r2SCAN meta-GGA gives an O atom (bonded to 1 In, 1 Ga and 2 Zn; 2.68 Å from the defect) at an O vacancy holding one H (charge -1; as H on metal; the missing O was bonded to 3 In and 1 Zn; nearest metals In at 2.1 Å, Zn at 2.3 Å, In at 2.4 Å, In at 2.4 Å and In at 3.1 Å) in amorphous indium gallium zinc oxide with an atomic ratio of In:Ga:Zn = 1:3:6 (remark: such values missed their lab check; a learned potential made the glass; it may ionize in a larger cell; metals trap two of the electrons, and in HSE06 such forms are almost never as stable as charge +1) a nuclear quadrupole coupling constant C_Q of ¹⁷O of -1.48 MHz and a ηQ of 0.48. LAK on r2SCAN geometries predicts that an O atom (bonded to 1 In and 2 Ga; 2.25 Å from the defect) at interstitial H (charge +1; as a hydroxyl; nearest metals Ga at 2.4 Å, Ga at 2.5 Å, In at 3.0 Å, Ga at 3.2 Å and Ga at 3.3 Å) in amorphous indium gallium oxide with an atomic In:Ga ratio of 1:2 (remark: such values missed their lab check; a learned potential made the glass; includes a lasting rearrangement of the glass) has a nuclear quadrupole coupling constant C_Q of ¹⁷O of 5.89 MHz. LAK on r2SCAN geometries gives an O atom (bonded to 2 In and 2 Ga; to 1 In and 2 Ga without the defect; 2.98 Å from the defect) at an O vacancy holding one H (charge +1; as H on metal; the missing O was bonded to 1 In and 2 Zn; nearest metals Zn at 1.9 Å, Zn at 1.9 Å, In at 2.8 Å, Ga at 3.2 Å and Ga at 3.4 Å) in amorphous indium gallium zinc oxide with an atomic ratio of In:Ga:Zn = 1:1:2 (remark: such values missed their lab check; a learned potential made the glass) a nuclear quadrupole coupling constant C_Q of ¹⁷O of -3.06 MHz. HSE06 on r2SCAN geometries gives an O atom (bonded to 2 In and 1 Ga; 2.99 Å from the defect) at an O vacancy with one H 2.5 Å away (charge -1; as H on metal; the missing O was bonded to 2 In, 1 Ga and 1 Zn; the metals nearest to the vacant site are In at 1.6 Å, Ga at 1.7 Å, Zn at 2.3 Å, In at 2.6 Å and In at 3.5 Å) in amorphous indium gallium zinc oxide with an atomic ratio of In:Ga:Zn = 2:3:1 (remark: such values missed their lab check; a learned potential made the glass; metals trap two of the electrons, and in HSE06 such forms are almost never as stable as charge +1) a nuclear quadrupole coupling constant C_Q of ¹⁷O of 6.52 MHz. LAK on r2SCAN geometries predicts that an O atom (bonded to 2 In and 1 Ga; 3.20 Å from the defect) at an O vacancy (charge 0; the missing O was bonded to 3 In and 1 Ga; nearest metals In at 1.6 Å, In at 2.0 Å, Ga at 2.4 Å, In at 2.4 Å and In at 3.7 Å) in amorphous indium gallium oxide with an atomic In:Ga ratio of 1:1 (remark: such values missed their lab check; a learned potential made the glass) has a nuclear quadrupole coupling constant C_Q of ¹⁷O of 4.09 MHz. HSE06 on r2SCAN geometries predicts that an O atom (bonded to 3 Ga; 3.16 Å from the defect) at an O vacancy holding one H (charge +1; as H on metal; the missing O was bonded to 3 Ga; nearest metals Ga at 1.9 Å, Ga at 2.2 Å, Ga at 2.2 Å, Ga at 3.2 Å and Ga at 3.4 Å) in glassy Ga2O3 (remark: such values missed their lab check; a learned potential made the glass) has a nuclear quadrupole coupling constant C_Q of ¹⁷O of 5.91 MHz. r2SCAN with semicore states predicts that an O atom (bonded to 2 In, 1 Ga and 1 Zn at 1.88 to 2.26 Å) in amorphous indium gallium zinc oxide with an atomic ratio of In:Ga:Zn = 2:1:3 (sample 5, generated by quenching, no defect introduced) (remark: such values missed their lab check; a learned potential made the glass; the sign means little, as η is near 1) has a nuclear quadrupole coupling constant C_Q of ¹⁷O of -1.89 MHz. LAK on r2SCAN geometries predicts that an O atom (bonded to 1 In, 1 Ga and 1 Zn at 1.85 to 2.14 Å) in amorphous indium gallium zinc oxide with an atomic ratio of In:Ga:Zn = 5:1:6 (sample 7, generated by quenching, no defect introduced) (remark: such values missed their lab check; a learned potential made the glass) has a nuclear quadrupole coupling constant C_Q of ¹⁷O of 4.05 MHz. r2SCAN with semicore states gives an O atom (bonded to 4 Zn at 1.90 to 2.00 Å) in amorphous In-Zn oxide (In:Zn = 1:2) (defect-free, quenched sample 7) (remark: such values missed their lab check; a learned potential made the glass; the sign means little, as η is near 1) a nuclear quadrupole coupling constant C_Q of ¹⁷O of -1.39 MHz. r2SCAN with semicore states gives an O atom (bonded to 1 In and 3 Zn at 1.93 to 2.26 Å) in amorphous indium zinc oxide with an atomic In:Zn ratio of 1:3 (sample 5, generated by quenching, no defect introduced) (remark: such values missed their lab check; a learned potential made the glass) a nuclear quadrupole coupling constant C_Q of ¹⁷O of -2.07 MHz. HSE06 on r2SCAN geometries gives an O atom (bonded to 1 In, 1 Ga and 2 Zn; 3.64 Å from the defect) at an O vacancy with one H 2.3 Å away (charge +1; as H on metal; the missing O was bonded to 1 In, 1 Ga and 2 Zn; the metals nearest to the vacant site are Ga at 2.0 Å, Zn at 2.2 Å, Zn at 2.4 Å, In at 3.0 Å and Ga at 3.1 Å) in glassy InGaZnO4 (remark: such values missed their lab check; a learned potential made the glass) a nuclear quadrupole coupling constant C_Q of ¹⁷O of 3.19 MHz. r2SCAN with semicore states gives an O atom (bonded to 2 Ga and 1 Zn at 1.85 to 1.94 Å) in amorphous gallium zinc oxide with an atomic Ga:Zn ratio of 2:1 (sample 7, generated by quenching, no defect introduced) (remark: such values missed their lab check; a learned potential made the glass) a nuclear quadrupole coupling constant C_Q of ¹⁷O of 5.27 MHz. LAK on r2SCAN geometries predicts that an O atom (bonded to 4 Zn; 3.67 Å from the defect) at an O vacancy holding one H (charge +1; as H on metal; the missing O was bonded to 1 In and 3 Zn; nearest metals In at 2.0 Å, Zn at 2.1 Å, Zn at 2.3 Å, Zn at 3.1 Å and Zn at 3.2 Å) in amorphous indium zinc oxide with an atomic In:Zn ratio of 1:5 (remark: such values missed their lab check; a learned potential made the glass) has a nuclear quadrupole coupling constant C_Q of ¹⁷O of -2.00 MHz. HSE06 on r2SCAN geometries predicts that an O atom (bonded to 2 Ga and 2 Zn; to 1 Ga and 2 Zn without the defect; 2.64 Å from the defect) at an O vacancy with one H 2.8 Å away (charge -1; as H on metal; the missing O was bonded to 3 Ga; the metals nearest to the vacant site are Ga at 1.5 Å, Ga at 1.6 Å, Ga at 2.5 Å, Zn at 3.3 Å and Zn at 3.7 Å) in amorphous gallium zinc oxide with an atomic Ga:Zn ratio of 1:2 (remark: such values missed their lab check; a learned potential made the glass; metals trap two of the electrons, and in HSE06 such forms are almost never as stable as charge +1) has a nuclear quadrupole coupling constant C_Q of ¹⁷O of 3.30 MHz. HSE06 on r2SCAN geometries gives an O atom (bonded to 4 In; 3.72 Å from the defect) at an O vacancy holding one H (charge -1; as H on metal; the missing O was bonded to 2 In, 1 Ga and 1 Zn; nearest metals Zn at 2.0 Å, Ga at 2.1 Å, In at 2.3 Å, In at 2.5 Å and In at 3.2 Å) in amorphous In-Ga-Zn oxide (In:Ga:Zn = 3:1:1) (remark: such values missed their lab check; a learned potential made the glass; it may ionize in a larger cell; metals trap two of the electrons, and in HSE06 such forms are almost never as stable as charge +1) a nuclear quadrupole coupling constant C_Q of ¹⁷O of 4.23 MHz. r2SCAN meta-GGA predicts that an O atom (bonded to 2 Ga and 1 Zn; 2.91 Å from the defect) at interstitial H (charge -1; as H on metal; nearest metals Zn at 1.6 Å, Zn at 1.7 Å, Zn at 2.8 Å, Zn at 3.1 Å and Zn at 3.2 Å) in amorphous gallium zinc oxide with an atomic Ga:Zn ratio of 1:5 (remark: such values missed their lab check; a learned potential made the glass; usually not the lowest form at this charge; includes a lasting rearrangement of the glass) has a nuclear quadrupole coupling constant C_Q of ¹⁷O of 4.93 MHz and a ηQ of 0.75. r2SCAN meta-GGA predicts that an O atom (bonded to 3 In and 1 Ga; 3.59 Å from the defect) at interstitial H (charge -1; as a hydroxyl; nearest metals In at 2.7 Å, In at 2.8 Å, In at 2.8 Å, In at 3.0 Å and In at 3.0 Å) in amorphous indium gallium zinc oxide with an atomic ratio of In:Ga:Zn = 10:1:1 (remark: such values missed their lab check; a learned potential made the glass; metals trap two of the electrons, and in HSE06 such forms are almost never as stable as charge +1; includes a lasting rearrangement of the glass) has a nuclear quadrupole coupling constant C_Q of ¹⁷O of -1.52 MHz and a ηQ of 0.81. LAK on r2SCAN geometries predicts that an O atom (bonded to 3 Ga; 3.51 Å from the defect) at an O vacancy (charge +2; the missing O was bonded to 2 Ga and 1 Zn; nearest metals Ga at 1.8 Å, Zn at 1.9 Å, Ga at 2.7 Å, Ga at 2.7 Å and Ga at 3.4 Å) in amorphous indium gallium zinc oxide with an atomic ratio of In:Ga:Zn = 2:1:1 (remark: such values missed their lab check; a learned potential made the glass) has a nuclear quadrupole coupling constant C_Q of ¹⁷O of 5.19 MHz. r2SCAN meta-GGA gives an O atom (bonded to 3 In and 1 Ga; 3.75 Å from the defect) at interstitial H (charge -1; as H on metal; nearest metals In at 1.8 Å, In at 2.2 Å, Zn at 2.8 Å, In at 3.2 Å and Ga at 3.4 Å) in amorphous indium gallium zinc oxide with an atomic ratio of In:Ga:Zn = 3:2:1 (remark: such values missed their lab check; a learned potential made the glass; usually not the lowest form at this charge) a nuclear quadrupole coupling constant C_Q of ¹⁷O of 3.30 MHz and a ηQ of 0.88. LAK on r2SCAN geometries gives an O atom (bonded to 2 In and 2 Zn; 3.68 Å from the defect) at an O vacancy holding one H (charge +1; as H on metal; the missing O was bonded to 1 In, 1 Ga and 1 Zn; nearest metals Ga at 1.8 Å, Zn at 2.3 Å, In at 2.6 Å, Ga at 3.2 Å and Zn at 3.3 Å) in amorphous indium gallium zinc oxide with an atomic ratio of In:Ga:Zn = 1:2:1 (remark: such values missed their lab check; a learned potential made the glass) a nuclear quadrupole coupling constant C_Q of ¹⁷O of 0.99 MHz. LAK on r2SCAN geometries predicts that an O atom (bonded to 2 Ga and 1 Zn; 2.90 Å from the defect) at an O vacancy (charge 0; the missing O was bonded to 2 Ga and 1 Zn; nearest metals Ga at 1.5 Å, Ga at 1.5 Å, Zn at 2.0 Å, Ga at 2.9 Å and Zn at 3.5 Å) in amorphous indium gallium zinc oxide with an atomic ratio of In:Ga:Zn = 1:3:2 (remark: such values missed their lab check; a learned potential made the glass) has a nuclear quadrupole coupling constant C_Q of ¹⁷O of 5.25 MHz. r2SCAN meta-GGA predicts that an O atom (bonded to 2 In and 1 Ga; 3.00 Å from the defect) at an O vacancy with one H 2.3 Å away (charge -1; as H on metal; the missing O was bonded to 4 In; the metals nearest to the vacant site are Ga at 1.6 Å, In at 2.2 Å, In at 2.3 Å, In at 2.6 Å and In at 3.7 Å) in amorphous indium gallium oxide with an atomic In:Ga ratio of 3:1 (remark: such values missed their lab check; a learned potential made the glass; it may ionize in a larger cell; metals trap two of the electrons, and in HSE06 such forms are almost never as stable as charge +1) has a nuclear quadrupole coupling constant C_Q of ¹⁷O of 3.90 MHz and a ηQ of 0.40. LAK on r2SCAN geometries predicts that an O atom (bonded to 3 In and 1 Ga at 1.93 to 2.41 Å) in amorphous indium gallium oxide with an atomic In:Ga ratio of 2:1 (sample 4, generated by quenching, no defect introduced) (remark: such values missed their lab check; a learned potential made the glass) has a nuclear quadrupole coupling constant C_Q of ¹⁷O of -2.49 MHz. HSE06 on r2SCAN geometries predicts that an O atom (bonded to 3 Ga; 3.32 Å from the defect) at interstitial H (charge +1; as a hydroxyl; nearest metals Ga at 2.4 Å, Ga at 2.5 Å, Ga at 2.6 Å, Ga at 2.8 Å and Ga at 3.1 Å) in amorphous indium gallium oxide with an atomic In:Ga ratio of 1:5 (remark: such values missed their lab check; a learned potential made the glass; includes a lasting rearrangement of the glass) has a nuclear quadrupole coupling constant C_Q of ¹⁷O of 6.61 MHz. r2SCAN meta-GGA predicts that an O atom (bonded to 3 Ga; to 3 Ga and 1 Zn without the defect; 2.09 Å from the defect) at an O vacancy (charge +2; the missing O was bonded to 3 Ga; nearest metals Ga at 1.8 Å, Ga at 2.4 Å, Ga at 2.6 Å, Ga at 2.9 Å and Ga at 3.3 Å) in amorphous Ga-Zn oxide (Ga:Zn = 5:1) (remark: such values missed their lab check; a learned potential made the glass; includes a lasting rearrangement of the glass) has a nuclear quadrupole coupling constant C_Q of ¹⁷O of 6.08 MHz and a ηQ of 0.37. HSE06 on r2SCAN geometries predicts that an O atom (bonded to 2 In and 1 Ga; to 3 In and 1 Ga without the defect; 3.39 Å from the defect) at an O vacancy with one H 4.0 Å away (charge -1; as H on metal; the missing O was bonded to 4 In; the metals nearest to the vacant site are In at 1.7 Å, In at 1.9 Å, In at 2.0 Å, Zn at 3.7 Å and Ga at 3.8 Å) in amorphous indium gallium zinc oxide with an atomic ratio of In:Ga:Zn = 4:1:1 (remark: such values missed their lab check; a learned potential made the glass; metals trap two of the electrons, and in HSE06 such forms are almost never as stable as charge +1; the sign means little, as η is near 1) has a nuclear quadrupole coupling constant C_Q of ¹⁷O of -3.89 MHz. HSE06 on r2SCAN geometries gives an O atom (bonded to 3 In and 1 Zn; 2.72 Å from the defect) at interstitial H (charge -1; as a hydroxyl; nearest metals Zn at 2.2 Å, In at 2.3 Å, In at 2.4 Å, In at 2.6 Å and Zn at 2.7 Å) in amorphous In-Zn oxide (In:Zn = 2:1) (remark: such values missed their lab check; a learned potential made the glass; it may ionize in a larger cell; metals trap two of the electrons, and in HSE06 such forms are almost never as stable as charge +1; includes a lasting rearrangement of the glass) a nuclear quadrupole coupling constant C_Q of ¹⁷O of 2.47 MHz. r2SCAN with semicore states predicts that an O atom (bonded to 1 In and 2 Zn at 1.92 to 2.05 Å) in amorphous indium gallium zinc oxide with an atomic ratio of In:Ga:Zn = 2:1:2 (sample 7, generated by quenching, no defect introduced) (remark: such values missed their lab check; a learned potential made the glass) has a nuclear quadrupole coupling constant C_Q of ¹⁷O of 5.07 MHz. HSE06 on r2SCAN geometries gives an O atom (bonded to 1 Ga and 3 Zn; 3.34 Å from the defect) at interstitial H (charge -1; as a hydroxyl; nearest metals Ga at 2.5 Å, Zn at 2.6 Å, Zn at 2.8 Å, Zn at 2.8 Å and Ga at 3.1 Å) in amorphous gallium zinc oxide with an atomic Ga:Zn ratio of 1:1 (remark: such values missed their lab check; a learned potential made the glass; metals trap two of the electrons; includes a lasting rearrangement of the glass; the sign means little, as η is near 1) a nuclear quadrupole coupling constant C_Q of ¹⁷O of 1.74 MHz. LAK on r2SCAN geometries predicts that an O atom (bonded to 3 In; 2.79 Å from the defect) at interstitial H (charge +1; as a hydroxyl; nearest metals In at 2.5 Å, In at 2.6 Å, In at 2.7 Å, In at 2.8 Å and In at 3.0 Å) in glassy In2O3 (remark: such values missed their lab check; a learned potential made the glass) has a nuclear quadrupole coupling constant C_Q of ¹⁷O of 4.38 MHz. HSE06 on r2SCAN geometries gives an O atom (bonded to 1 In and 2 Ga; 3.17 Å from the defect) at an O vacancy (charge +2; the missing O was bonded to 1 In and 2 Ga; nearest metals In at 1.8 Å, Ga at 2.2 Å, Ga at 2.5 Å, In at 3.2 Å and Ga at 3.5 Å) in amorphous indium gallium zinc oxide with an atomic ratio of In:Ga:Zn = 1:4:1 (remark: such values missed their lab check; a learned potential made the glass; includes a lasting rearrangement of the glass) a nuclear quadrupole coupling constant C_Q of ¹⁷O of 6.34 MHz. LAK on r2SCAN geometries gives an O atom (bonded to 3 In and 1 Zn; 3.56 Å from the defect) at an O vacancy with one H 2.7 Å away (charge -1; as H on metal; the missing O was bonded to 1 In, 1 Ga and 1 Zn; the metals nearest to the vacant site are Zn at 1.8 Å, In at 1.8 Å, In at 2.8 Å, In at 2.9 Å and Ga at 3.1 Å) in amorphous indium gallium zinc oxide with an atomic ratio of In:Ga:Zn = 4:2:3 (remark: such values missed their lab check; a learned potential made the glass; metals trap two of the electrons, and in HSE06 such forms are almost never as stable as charge +1) a nuclear quadrupole coupling constant C_Q of ¹⁷O of -2.81 MHz.